{"compound": "alpha-LiGaO₂", "system": "(112̄0) face, 7.2 Å thick film", "method": "SevenNet-l3i5 (machine-learned potential)", "specific surface energy [J m-2]": 1.4}
{"compound": "B2 RuAl", "space_group": "Pm3̄m", "system": "(110) face, 6.3 Å thick film", "method": "WC", "remark": "doubtful: it includes the strain energy of another functional's geometry", "specific surface energy [J m-2]": 2.5}
{"compound": "ordered Ge₀.₅Si₀.₅O₂", "space_group": "Cmmm", "system": "(010) face, 9.2 Å thick film", "method": "r2SCAN+D3(BJ)", "specific surface energy [J m-2]": 1.6}
{"compound": "Os₂P₂NCl", "space_group": "Pc", "system": "(010) face, 11.2 Å thick film", "method": "PBE", "remark": "doubtful: it includes the strain energy of another functional's geometry", "specific surface energy [J m-2]": 0.1}
{"compound": "NaBiSSe", "space_group": "R3m", "system": "(11-20) surface, 6.1 Å film", "method": "PBEsol", "specific surface energy [J m-2]": 0.6}
{"compound": "Sn₆Ge₃PbSi₂", "space_group": "C2", "system": "(100) face, 6.6 Å thick film", "method": "RPBE", "remark": "doubtful: it includes the strain energy of another functional's geometry", "specific surface energy [J m-2]": 0.6}
{"compound": "MgLuYAl", "space_group": "F4̄3m", "system": "(110) face, 5.1 Å thick film", "method": "PBE", "remark": "doubtful: it includes the strain energy of another functional's geometry", "specific surface energy [J m-2]": 1.1}
{"compound": "InBP₂", "space_group": "R3m", "system": "(112̄0) face, 5.4 Å thick film", "method": "PET-MAD-S 1.6 (machine-learned potential)", "specific surface energy [J m-2]": 0.3}
{"compound": "GeSe₂O₆", "space_group": "P2₁/c", "system": "(010) face, 7.0 Å thick film", "method": "RPBE", "specific surface energy [J m-2]": 0.4}
{"compound": "ordered Al₀.₅Ga₀.₅P", "space_group": "Pmmn", "system": "(001) face, 21.6 Å thick film", "method": "PBEsol", "specific surface energy [J m-2]": 0.7}
{"compound": "ZrO2", "space_group": "Pca21", "system": "(100) surface, 5.3 Å film", "method": "PBE", "remark": "doubtful: it includes the strain energy of another functional's geometry", "specific surface energy [J m-2]": 1.0, "lab value": "ZrO2 (amorphous): mean surface energy 0.7 J/m² (surface enthalpy, derived from experimental data)"}
{"compound": "ordered Ta₀.₈Nb₀.₂C", "space_group": "C2/m", "system": "(100) face, 9.1 Å thick film", "method": "vdW-DF-C09", "remark": "doubtful: it includes the strain energy of another functional's geometry", "specific surface energy [J m-2]": 4.0}
{"compound": "vacancy-ordered double perovskite Rb₂PdCl₆", "system": "(111) face, 11.4 Å thick film", "method": "vdW-DF", "remark": "doubtful: it includes the strain energy of another functional's geometry", "specific surface energy [J m-2]": 0.2}
{"compound": "α-Co", "space_group": "P6₃/mmc", "system": "(101̄0) face, 10.6 Å thick film", "method": "PBEsol", "specific surface energy [J m-2]": 2.7, "lab value": "Co (β (HCP), P63/mmc): mean surface energy 2.1 J/m²"}
{"compound": "perovskite BaZrS3", "space_group": "Pnma", "system": "(001) surface, 3.5 Å film", "method": "SevenNet-0 (machine-learned potential)", "specific surface energy [J m-2]": 0.6}
{"compound": "ordered Al₀.₅Ga₀.₅As", "space_group": "P3m1", "system": "(112̄0) face, 8.0 Å thick film", "method": "PET-MAD-S 1.6 (machine-learned potential)", "specific surface energy [J m-2]": 0.7}
{"compound": "galena (PbS)", "system": "(110) face, 12.5 Å thick film", "method": "MS2", "remark": "doubtful: it includes the strain energy of another functional's geometry", "specific surface energy [J m-2]": 0.4}
{"compound": "B₂AsSb", "space_group": "P3m1", "system": "(112̄0) face, 3.6 Å thick film", "method": "SevenNet-0+D3(BJ) (machine-learned potential)", "specific surface energy [J m-2]": 1.2}
{"compound": "HfSiC₂", "space_group": "R3m", "system": "(112̄0) face, 6.6 Å thick film", "method": "PBEsol", "specific surface energy [J m-2]": 1.7}
{"compound": "WMoN2", "space_group": "P63/mmc", "system": "(11-20) surface, 4.2 Å film", "method": "LDA", "specific surface energy [J m-2]": 2.9}
{"compound": "ZrTe", "space_group": "P-6m2", "system": "(11-20) surface, 15.2 Å film", "method": "PBE", "specific surface energy [J m-2]": 1.0}
{"compound": "TiIn", "space_group": "P6̄m2", "system": "(112̄0) face, 7.7 Å thick film", "method": "PBE", "specific surface energy [J m-2]": 1.0}
{"compound": "ordered HgS₀.₅Se₀.₅", "space_group": "P3m1", "system": "(112̄0) face, 4.3 Å thick film", "method": "PBE", "remark": "doubtful: it includes the strain energy of another functional's geometry", "specific surface energy [J m-2]": 0.1}
{"compound": "AuCuSn8", "space_group": "C222", "system": "(100) surface, 12.9 Å film", "method": "r2SCAN", "remark": "doubtful: it includes the strain energy of another functional's geometry", "specific surface energy [J m-2]": 0.5}